Simulation summary

Calculations on Bi₂Sr₃Se₆ [#166] with r2SCAN yield a density of 5.70 g/cm³, an energy above competing phases of 28 meV/atom and a cohesive energy of 3.75 eV/atom.

Calculations on ZnCu₂SiSe₂S₂ [#5] with r2SCAN+rVV10 yield a net moment of 0.00 μB per atom.

With r2SCAN, we obtain for V₂Zn₃TeO₁₀ [#14] a calculated band gap of 3.13 eV. As measured, V2Zn3TeO10 (phase not stated) has a band gap of 2.96 eV (monoclinic).

With r2SCANh, we obtain for Zn₂₆MgS₂₇ [#216] a calculated band gap of 3.40 eV.

With PBEsol, we obtain for the (130) V₃GeC surface [#63] a surface energy of 2.00 J/m².

With r2SCAN, we obtain for the (100) antiperovskite InCo₃N surface an adsorption energy of H by r2SCAN of -0.49 eV, an adsorption energy of S by r2SCAN of -1.526 eV and an adsorption energy of H less that of S by r2SCAN of 1.04 eV.

With r2SCAN, we obtain for Ca₂₇CrO₅₃ [#107] an energy of formation of -2.11 eV per atom.

With HSE06, we obtain for Ti₂PbO₆ [#12] a volume of 11.9 Å³ per atom.

With r2SCAN+rVV10, we obtain for a neutral Ba vacancy in AuBa₈Sb₅ [#82] (barium chemical potential at its upper limit) a defect formation energy of 3.53 eV.

With r2SCAN, we obtain for the (111) Mg₃Sc surface [#221] a surface energy of 0.92 J/m².

Calculations on Ru₆Ta₇B₈ [#175] with r2SCAN yield a volume of 11.6 Å³ per atom.

Calculations on Ni₄SrAs₂ [#166] with PBEsol yield an energy of formation of -0.50 eV per atom.

Calculations on In₂ScTe₄ [#166] with r2SCAN+rVV10 yield a volume of 33.9 Å³ per atom.

With r2SCAN+rVV10, we obtain for RhHo₆Sb₂ [#189] a volume of 26.1 Å³ per atom.

With evGW0 from r2SCAN, we obtain for InNbO4 [P2/c] a least direct gap by evGW0 of 5.43 eV.

With r2SCAN, we obtain for the (101̄2) Ti₃C₂As surface [#194] a work function of 3.53 eV.